Relaxed structures from a DFT study of the reaction Co(Me-amd)2* → Co(Me-amd)* + Me-amd* on Si-terminated CoSi2(111) precovered with 2.0 Me-amd per nm²

They can include metastable forms and reference structures, such as a clean host or a free molecule. Learned potentials proposed many of the starting structures, and made any amorphous part.

A slab (C12Co48H27N6Si96), relaxed in rev-vdW-DF2 with the first 72 atoms held:
189
Lattice="13.1029 0 0 -6.5515 11.3475 0 0 0 30" pbc="T T F"
Si 4.368 0 6
Si 10.919 0 6
Si 1.092 1.891 6
Si 7.643 1.891 6
Si -2.184 3.783 6
Si 4.368 3.783 6
Si 1.092 5.674 6
Si 7.643 5.674 6
Si -2.184 7.565 6
Si 4.368 7.565 6
Si -5.46 9.456 6
Si 1.092 9.456 6
Co 2.184 0 6.772
Co 8.735 0 6.772
Co -1.092 1.891 6.772
Co 5.46 1.891 6.772
Co 2.184 3.783 6.772
Co 8.735 3.783 6.772
Co -1.092 5.674 6.772
Co 5.459 5.674 6.772
Co -4.368 7.565 6.772
Co 2.184 7.565 6.772
Co -1.092 9.456 6.772
Co 5.459 9.456 6.772
Si 0 0 7.544
Si 6.551 0 7.544
Si 3.276 1.891 7.544
Si 9.827 1.891 7.544
Si 0 3.783 7.544
Si 6.551 3.783 7.544
Si -3.276 5.674 7.544
Si 3.276 5.674 7.544
Si 0 7.565 7.544
Si 6.551 7.565 7.544
Si -3.276 9.456 7.544
Si 3.276 9.456 7.544
Si 2.184 0 9.088
Si 8.735 0 9.088
Si -1.092 1.891 9.088
Si 5.46 1.891 9.088
Si 2.184 3.783 9.088
Si 8.735 3.783 9.088
Si -1.092 5.674 9.088
Si 5.459 5.674 9.088
Si -4.368 7.565 9.088
Si 2.184 7.565 9.088
Si -1.092 9.456 9.088
Si 5.459 9.456 9.088
Co 0 0 9.861
Co 6.551 0 9.861
Co 3.276 1.891 9.861
Co 9.827 1.891 9.861
Co 0 3.783 9.861
Co 6.551 3.783 9.861
Co -3.276 5.674 9.861
Co 3.276 5.674 9.861
Co 0 7.565 9.861
Co 6.551 7.565 9.861
Co -3.276 9.456 9.861
Co 3.276 9.456 9.861
Si 4.368 0 10.633
Si 10.919 0 10.633
Si 1.092 1.891 10.633
Si 7.643 1.891 10.633
Si -2.184 3.783 10.633
Si 4.368 3.783 10.633
Si 1.092 5.674 10.633
Si 7.643 5.674 10.633
Si -2.184 7.565 10.633
Si 4.368 7.565 10.633
Si -5.46 9.456 10.633
Si 1.092 9.456 10.633
Si -0.005 0.021 12.18
Si 6.55 0.007 12.181
Si 3.292 1.908 12.192
Si 9.835 1.899 12.187
Si -0.008 3.752 12.18
Si 6.542 3.782 12.173
Si 3.287 5.661 12.177
Si 9.806 5.659 12.177
Si -0.014 7.552 12.163
Si 6.546 7.567 12.176
Si 3.304 9.445 12.177
Si -3.284 9.465 12.166
Co 7.641 1.905 12.941
Co 1.076 5.637 12.905
Co -2.186 7.56 12.943
Co 1.094 9.457 12.924
Co 7.617 9.484 12.922
Co -2.183 11.341 12.947
Co 10.925 0.006 12.953
Co 1.107 1.881 12.951
Co -2.179 3.786 12.958
Co 4.38 3.808 12.994
Co 7.601 5.665 12.972
Co 4.4 7.535 13.001
Si 2.158 7.544 13.553
Si -4.375 7.58 13.568
Si 8.739 0.004 13.658
Si -1.076 1.899 13.737
Si 5.465 1.888 13.69
Si 2.184 3.768 13.716
Si 8.741 3.798 13.707
Si -1.092 5.685 13.714
Si -1.088 9.448 13.68
Si 5.445 9.468 13.74
Si -4.354 11.339 13.729
Si 5.468 5.652 13.854
Si 1.079 5.636 15.204
Si 1.117 9.457 15.239
Si 7.59 9.515 15.223
Si 10.956 0.037 15.276
Si 1.133 1.851 15.272
Si 7.702 1.928 15.258
Si -2.118 3.816 15.283
Si 4.415 3.777 15.322
Si 7.605 5.65 15.317
Si 4.46 7.518 15.318
Si -2.191 7.569 15.27
Si -2.172 11.328 15.268
Co 2.256 7.512 15.767
Co 8.653 7.585 15.778
Co 8.773 0.022 15.933
Co -1.035 1.909 16.048
Co 5.501 1.876 15.965
Co 2.21 3.744 16.025
Co 8.813 3.847 15.997
Co -1.044 5.735 16.031
Co -1.063 9.431 15.969
Co 5.387 9.479 16.078
Co -4.329 11.281 16.057
Co 5.488 5.641 16.399
Si 3.182 5.663 16.568
Si 6.612 7.678 16.638
Si 0.028 11.329 16.605
Si 3.313 1.842 16.687
Si 9.858 1.921 16.661
Si 6.645 3.704 16.744
Si 0.031 3.821 16.712
Si -3.262 5.858 16.731
Si 0.195 7.622 16.727
Si -3.275 9.295 16.719
Si 3.134 9.381 16.714
Si -6.524 11.338 16.74
N 5.402 5.655 18.412
H 4.502 7.55 18.42
N -3.365 6.387 18.547
N 0.7 7.841 18.547
N -3.199 8.782 18.528
N 2.547 9.375 18.503
H 7.684 1.921 18.608
N 6.549 3.666 18.561
H 4.162 10.7 18.652
H 9.964 4.325 18.812
H -0.527 6.171 18.771
H -2.529 10.748 18.761
C 4.705 6.73 19.117
C -3.426 7.598 19.137
C 1.58 8.68 19.136
C 5.873 4.667 19.161
C 7.084 2.531 19.301
C 3.367 10.304 19.3
C 9.688 5.202 19.418
C -0.052 6.925 19.419
C -2.999 9.968 19.379
H 3.735 6.384 19.526
H 6.282 1.889 19.705
H 2.776 11.159 19.666
H 8.675 5.017 19.811
H -3.949 10.381 19.757
H 5.311 7.142 19.945
H -0.85 7.442 19.978
H 7.749 2.851 20.121
H 0.609 6.4 20.126
H -2.326 9.75 20.223
H 3.85 9.798 20.151
H -2.708 5.284 20.259
C 5.645 4.644 20.65
C -3.771 7.633 20.61
C 1.471 8.883 20.632
H 4.572 4.751 20.869
H 8.635 6.824 20.859
H -4.242 8.584 20.878
H 1.561 9.949 20.878
H 0.517 8.527 21.026
H 5.996 3.714 21.104
H 6.158 5.486 21.143
H 2.279 8.358 21.167
H -2.882 7.504 21.252
